amorphous InGaZnO₄, Ga atom (neighbours O at 1.84, 1.84 and 1.87 Å; nearest metal Zn at 2.85 Å; 1.67 Å from the defect) with the most spin in its sphere at an O vacancy (charge +1; the missing O was bonded to 1 In, 1 Ga and 1 Zn; nearest metals Ga at 1.7 Å, Zn at 2.1 Å, In at 2.2 Å, Zn at 2.8 Å and Zn at 3.0 Å) | HSE06 on r²SCAN geometries (remark: a learned potential made the glass; this form is never the stable one in HSE06) | s-orbital spin population in the atom's PAW sphere 0.087 electrons | atomic p spin population (PAW sphere) 0.106 electrons | local d spin magnetization in the PAW sphere 0.009 electrons